Formula  System  Theory  Remark  Result
surface reaction ZnF₂_ads → ZnF_ads + F_ads on single-crystal Ru(0001)  -  harmonic transition-state theory on r2SCAN+rVV10//rev-vdW-DF2  the same calculation in rev-vdW-DF2 missed its lab check on barriers; no saddle was found on the path  log10 of the rate constant of the forward reaction in s⁻¹ at 200 °C 10.2; log10 of the rate constant of the forward reaction in s⁻¹ at 300 °C 10.9; log10 of the rate constant of the forward reaction in s⁻¹ at 400 °C 11.5; log10 of the reverse rate constant in s⁻¹ at 300 °C, per site at unit coverages 10.7; log10 of the reaction probability per gas-surface collision at 300 °C 0.0
SiI₃N(C(CH₃)(NCH₃))(CH₃)* → Me-amd* + SiI₃* on Ni-terminated δ-Ni₂Si(100) (b < a < c)  Me-amd: N,N'-dimethylacetamidinate  harmonic transition-state theory on rev-vdW-DF2  this method missed its lab check on barriers; a lower, chelated state may have been missed; the path may rise further; only an estimate, as no saddle converged; further bonds break past the saddle  log10 of the rate constant of the forward reaction in s⁻¹ at 200 °C 11.6; log10 of the rate constant of the forward reaction in s⁻¹ at 300 °C 11.7; log10 of the rate constant of the forward reaction in s⁻¹ at 400 °C 11.9
the reaction H2* + Br* → HBr* + H* on Si-terminated tetragonal WSi2(112)  -  harmonic transition-state theory on r2SCAN+rVV10//rev-vdW-DF2  the same calculation in rev-vdW-DF2 missed its lab check on barriers  log10 k_fwd (s⁻¹ per site, unit coverages) at 200 °C -0.8; log10 k_fwd (s⁻¹ per site, unit coverages) at 300 °C 0.9; log10 k_fwd (s⁻¹ per site, unit coverages) at 400 °C 2.0; log10 of the reverse rate constant in s⁻¹ at 300 °C, per site at unit coverages 10.4
formation of cyclo[CH₂CH₂CH₂CH₂CH]* and H* from cyclo[CH₂CH₂CH₂CH₂CH₂]* on the Co(0001) facet  -  harmonic transition-state theory on RPBE//rev-vdW-DF2  the reactant is unbound in this method, so this means little  log10 of the rate constant of the forward reaction in s⁻¹ at 200 °C 1.2; log10 of the rate constant of the forward reaction in s⁻¹ at 300 °C 3.1; log10 of the rate constant of the forward reaction in s⁻¹ at 400 °C 4.5
the reaction CH3C(O)2N* → CH3C(O)N* + O* on Cu(111)  -  harmonic transition-state theory on RPBE//rev-vdW-DF2  -  log10 of the rate constant of the forward reaction in s⁻¹ at 200 °C 12.1; log10 of the rate constant of the forward reaction in s⁻¹ at 300 °C 12.3; log10 of the rate constant of the forward reaction in s⁻¹ at 400 °C 12.4; log10 of the reverse rate constant in s⁻¹ at 300 °C, per site at unit coverages -1.9
surface reaction cyclo[CCCHCHCHCH](a) → CCHCHCHCHC(a) on the Mo(110) facet  -  harmonic transition-state theory on r2SCAN+rVV10//rev-vdW-DF2  the same calculation in rev-vdW-DF2 missed its lab check on barriers  log10 of the rate constant of the forward reaction in s⁻¹ at 200 °C 4.4; log10 of the rate constant of the forward reaction in s⁻¹ at 300 °C 5.8; log10 of the rate constant of the forward reaction in s⁻¹ at 400 °C 6.7; log10 kb(300 °C) in s⁻¹, backward reaction 0.0
the reaction O2* → 2 O* on Rh(111)  -  harmonic transition-state theory on r2SCAN+rVV10//rev-vdW-DF2  the same calculation in rev-vdW-DF2 missed its lab check on barriers; the slab's lower magnetic state isn't used  log10 of the rate constant of the forward reaction in s⁻¹ at 200 °C 11.6; log10 of the rate constant of the forward reaction in s⁻¹ at 300 °C 11.9; log10 of the rate constant of the forward reaction in s⁻¹ at 400 °C 12.0; log10 of the reverse rate constant in s⁻¹ at 300 °C, per site at unit coverages -13.4; log10 of the reaction probability per gas-surface collision at 300 °C 0.0
fragmentation of adsorbed SiCl₂CH₃ into CH₃ and SiCl₂ adspecies on Si-terminated t-MoSi₂(112)  -  harmonic transition-state theory on optB88-vdW//rev-vdW-DF2  the same calculation in rev-vdW-DF2 missed its lab check on barriers; only an estimate, as no saddle converged  log10 of the rate constant of the forward reaction in s⁻¹ at 200 °C 0.4; log10 of the rate constant of the forward reaction in s⁻¹ at 300 °C 2.4; log10 of the rate constant of the forward reaction in s⁻¹ at 400 °C 3.9; log10 of the reverse rate constant in s⁻¹ at 300 °C, per site at unit coverages 1.9
reaction Al(dmap)I* → Al(dmap)* + I* on Al/Ni-terminated NiAl(110)  dmap: 1-dimethylamino-2-propoxide  harmonic transition-state theory on optB88-vdW//rev-vdW-DF2  the same calculation in rev-vdW-DF2 missed its lab check on barriers  log10 of the rate constant of the forward reaction in s⁻¹ at 200 °C 8.5; log10 of the rate constant of the forward reaction in s⁻¹ at 300 °C 9.2; log10 of the rate constant of the forward reaction in s⁻¹ at 400 °C 9.8; log10 of the reverse rate constant in s⁻¹ at 300 °C, per site at unit coverages 12.0
Ta(N(CH₃)₂)4* → Ta(N(CH₃)₂)3* + N(CH₃)₂* on the Al-terminated Al₃Ta(110) surface  -  harmonic transition-state theory on rev-vdW-DF2  this method missed its lab check on barriers; the barrier may be too low, as DFT didn't follow the whole path  log10 of the rate constant of the forward reaction in s⁻¹ at 200 °C 7.6; log10 of the rate constant of the forward reaction in s⁻¹ at 300 °C 8.6; log10 of the rate constant of the forward reaction in s⁻¹ at 400 °C 9.3; log10 of the reverse rate constant in s⁻¹ at 300 °C, per site at unit coverages -2.0
the reaction CH3CHC* → CH2CHC* + H* on Ir(111)  -  harmonic transition-state theory on rev-vdW-DF2  this method missed its lab check on barriers  log10 of the rate constant of the forward reaction in s⁻¹ at 200 °C 5.5; log10 of the rate constant of the forward reaction in s⁻¹ at 300 °C 6.7; log10 of the rate constant of the forward reaction in s⁻¹ at 400 °C 7.6; log10 of the reverse rate constant in s⁻¹ at 300 °C, per site at unit coverages 6.7
hydrogen abstraction by the Si-terminated CoSi₂(111) surface (SiH₂N(C(CH₃)(NCH(CH₃)₂))(CH(CH₃)₂)* → SiHN(C(CH₃)(NCH(CH₃)₂))(CH(CH₃)₂)* + H*)  -  harmonic transition-state theory on rev-vdW-DF2  this method missed its lab check on barriers  log10 of the rate constant of the forward reaction in s⁻¹ at 200 °C 7.5; log10 of the rate constant of the forward reaction in s⁻¹ at 300 °C 8.5; log10 of the rate constant of the forward reaction in s⁻¹ at 400 °C 9.1; log10 of the reverse rate constant in s⁻¹ at 300 °C, per site at unit coverages 7.0